First-principles data

Task: estimate the ωB97M-V//ωB97X-D3(BJ) result for gaseous Ni(NH3) (name: amminenickel) (remark: a ground state's spin is unsure; spin-contaminated; not a one-electron transition, so may not be a spectrum's first strong band).
Answer: ΔE_relax (cation, neutral geometry → cation geometry) -0.02 eV and adiabatic minus vertical energy of the anion (relaxed anion is a loose complex of fragments) -0.28 eV

Q: What does ωB97M-V//ωB97X-D3(BJ) give for gaseous Nb(NtBu)Cl3 (name: (tert-butylimido)trichloroniobium)?
A: The ΔE_relax (cation, neutral geometry → cation geometry) is -0.51 eV and the E(anion//anion) − E(anion//neutral) is -0.57 eV.

Task: estimate the ωB97M-V//ωB97X-D3(BJ) result for gaseous Ru(C6H6)2 (name: bis(benzene)ruthenium).
Answer: ΔE_relax (cation, neutral geometry → cation geometry) -1.08 eV

Task: estimate the ωB97M-V//ωB97X-D3(BJ) result for gaseous Co(SiCl3) (name: (trichlorosilyl)cobalt) (remark: a ground state's spin is unsure).
Answer: E(cation, rearranged minimum) − E(cation, neutral geometry) -0.56 eV

Task: estimate the ωB97M-V//ωB97X-D3(BJ) result for gaseous AlMe2(OPh) (name: dimethyl(phenoxo)aluminium).
Answer: ΔE_relax (cation, neutral geometry → cation geometry) -0.42 eV

Q: What does ωB97M-V//ωB97X-D3(BJ) give for gaseous Ir(CO)(N2) (name: carbonyl(dinitrogen)iridium)?
A: The ΔE_relax (cation, neutral geometry → cation geometry) is -0.10 eV and the E(anion//anion) − E(anion//neutral) is -0.18 eV.

Task: estimate the ωB97M-V//ωB97X-D3(BJ) result for gaseous Ge(allyl)Me3 (name: (allyl)trimethylgermane).
Answer: ΔE_relax (cation, neutral geometry → cation geometry) -0.76 eV

Q: What does ωB97M-V//ωB97X-D3(BJ) give for gaseous Rh(CO) (name: carbonylrhodium)?
A: The ΔE_relax (cation, neutral geometry → cation geometry) is -0.20 eV and the E(anion//anion) − E(anion//neutral) is -0.16 eV.

Task: estimate the ωB97M-V//ωB97X-D3(BJ) result for gaseous MoHCl3 (name: trichlorohydridomolybdenum).
Answer: ΔE_relax (cation, neutral geometry → cation geometry) -0.23 eV and E(anion//anion) − E(anion//neutral) -0.74 eV

Q: What does ωB97M-V//ωB97X-D3(BJ) give for gaseous Sb(OH)2 (name: dihydroxoantimony)?
A: The ΔE_relax (cation, neutral geometry → cation geometry) is -0.55 eV and the E(anion//anion) − E(anion//neutral) is -0.28 eV.

Task: estimate the ωB97M-V//ωB97X-D3(BJ) result for gaseous SnMeF3 (name: trifluoro(methyl)tin).
Answer: ΔE_relax (cation, neutral geometry → cation geometry) -1.02 eV and E(anion//anion) − E(anion//neutral) -1.11 eV

Q: What does ωB97M-V//ωB97X-D3(BJ) give for gaseous RhF2(OH) (name: difluoro(hydroxo)rhodium) (remark: a ground state's spin is unsure)?
A: The ΔE_relax (cation, neutral geometry → cation geometry) is -0.35 eV.

Q: What does ωB97M-V//ωB97X-D3(BJ) give for gaseous GeCpMe3 (name: (cyclopentadienyl)trimethylgermane)?
A: The ΔE_relax (cation, neutral geometry → cation geometry) is -0.41 eV.

Task: estimate the ωB97M-V//ωB97X-D3(BJ) result for gaseous TiI3 (name: titanium triiodide).
Answer: ΔE_relax (cation, neutral geometry → cation geometry) -0.16 eV and E(anion//anion) − E(anion//neutral) -0.49 eV

Q: What does ωB97M-V//ωB97X-D3(BJ) give for gaseous Mg(NHMe)2 (name: bis(methylamido)magnesium)?
A: The ΔE_relax (cation, neutral geometry → cation geometry) is -0.27 eV.

Q: What does ωB97M-V//ωB97X-D3(BJ) give for gaseous Rh(SiH3)(CO) (name: carbonyl(silyl)rhodium)?
A: The ΔE_relax (cation, neutral geometry → cation geometry) is -0.44 eV and the E(anion//anion) − E(anion//neutral) is -0.74 eV.